DFT results

According to r²SCAN+rVV10, the reaction Si-N + HCl → Si-Cl + H-N of one molecule with one Si-N bond in a-Si4O5N2 (at one 1.75 Å bond picked for a low transition state, with the attacked Si bonded to 2 O and 2 N, and the leaving N to 3 Si at angles of 115° and 129° to the bond, before the molecule comes) (remark: a learned potential made the glass) has a partial charge of the attacked silicon from Bader analysis of 3.17 e and a leaving N Bader charge of -2.30 e.

According to r²SCAN+rVV10, the reaction Si-H + NH3 → Si-NH2 + H2 of one molecule with one Si-H bond in hydrogenated amorphous silicon, with 10% H (modelled as H12Si108) (at one 1.5 Å bond picked as typical, with the attacked Si bonded to H at 1.50, Si at 2.33, Si at 2.35 and Si at 2.48 Å, and the leaving H to 1 Si, with the molecule beside it, before it reacts) (remark: a learned potential made the glass; other bonds change too; the molecule is no longer intact at the start) has a partial charge of the attacked silicon from Bader analysis of 0.28 e, a leaving H Bader charge of -0.64 e, an atoms-in-molecules (AIM) net charge of the molecule's nitrogen of -1.44 e and a QTAIM charge of the transferred H atom of 0.48 e.

At the r²SCAN+rVV10 level, the reaction Si-O + HCl → Si-Cl + H-O of one molecule with one Si-O bond in a-HfSiO4 (at one 1.65 Å bond picked as typical, with the attacked Si bonded to 4 O, and the leaving O to 1 Si and 2 Hf at angles of 125° and 137° to the bond, before the molecule comes) (remark: a learned potential made the glass) shows a partial charge of the attacked silicon from Bader analysis of 3.24 e and a leaving O Bader charge of -1.48 e.

According to r²SCAN+rVV10, the reaction Si-O + NH3 → Si-NH2 + H-O of one molecule with one Si-O bond in SiO2 in a low-density amorphous state (at one 1.63 Å bond picked for a low transition state, with the attacked Si bonded to 4 O, and the leaving O to 2 Si at an angle of 125° to the bond, before the molecule comes) (remark: the glass is a bond-switching model) has a partial charge of the attacked silicon from Bader analysis of 3.26 e and a leaving O Bader charge of -1.63 e.